Simulation summary

According to r2SCAN+D3(BJ), KNaZnCdSbP [P3m1] has a hole mass (harmonic mean over directions) of 0.151 m_e.